NaLiSi2 (space group C2/c) was studied in LDA, where its density equals 1.82 g/cm³.
Within r²SCAN, Pd2CdF6 (space group P21212) is found to have a density of 5.78 g/cm³, an energy above competing phases of 41 meV/atom and a cohesive energy of 3.35 eV/atom.